| formula | system | method | remark | min. W-W bond distance [Å] | longest W–W bond length [Å] | interatomic distance of the W-Cl bond (substrate to adsorbate) [Å] | bond length from surface W to adsorbate W [Å] |
|---|---|---|---|---|---|---|---|
| clean (110) surface of tungsten | surface W atom (bonded to 10 W, and to Cl and W of the adsorbate; 0.1 Å above the adsorbate-free surface's top heavy atom) beside reacted WOCl4 (split into ClOW (on W) and 3 × Cl (on W)), surface coverage 0.88 nm⁻² | r2SCAN+rVV10 | other products may be lower | 2.69 | 3.23 | 2.67 | 2.97 |